## carborundum (P63mc), B_i at the 90° Si-core Shockley partial in the basal plane, 4H polytype, Burgers vector 1/3⟨1-100⟩, line along ⟨11-20⟩, glide plane (0001), core structure: glide set, with the single-period reconstruction, one defect per 12.3 Å of line
r2SCAN results
distance between boron and its closest atom in the bulk, charge +1: 1.74 Å
q_Löwdin(B), bulk, defect charge +1: -0.25 e

## gallium monoarsenide (F-43m), B_Ga substitutional defect at a 30° Shockley partial with Ga core, Burgers vector 1/6⟨112⟩, line along ⟨110⟩, glide plane (111), core structure: glide set, with its core atoms paired along the line, one defect per 16.0 Å of line
r2SCAN results
distance between boron and its closest atom in the bulk, charge 0: 2.17 Å
q_Löwdin(B), bulk, defect charge 0: -0.37 e
relaxation volume in the bulk, charge state 0: -21.4 Å^3